First-principles data

Formula  Symmetry  Case  Functional  Calculated direct band gap [eV]
TlCl₂Br  Cm  ultrathin sheet, 2-layer-thick film  HISS+SOC  3.256